- shandite-type Tl2Pd3S2: PBEsol with spin–orbit coupling relative increase in electrical resistivity with temperature at 300 K 0.35 % per K, electrical resistivity at 77 K 12 micro-ohm cm, electrical resistivity ρ at 300 K of a 8 nm wire oriented along the most favourable of the three axes 99 micro-ohm cm, current-weighted carrier mean free path ℓ (300 K) 5.3 nm, Drude momentum relaxation time at 300 K 11 fs, electronic thermal conductivity from the Wiedemann–Franz law at 300 K 12 W/m·K
- La2CuSb4 [P-4m2]: r²SCAN relative increase in electrical resistivity with temperature at 300 K 0.34 % per K, electrical resistivity at 77 K 5.8 micro-ohm cm, electrical resistivity ρ at 300 K of a 8 nm wire oriented along the most favourable of the three axes 35 micro-ohm cm, current-weighted carrier mean free path ℓ (300 K) 7.9 nm, Drude momentum relaxation time at 300 K 8.5 fs, electronic thermal conductivity from the Wiedemann–Franz law at 300 K 27 W/m·K